Calculated properties

Compound; Symmetry; System; Theory; V/N [Å^3/atom]
In3GaN4; I-42m; -; PET-OMat-S+D3(BJ) (machine-learned potential); 15
In4PAsSb2; Aem2; under 1 GPa pressure; GAM; 32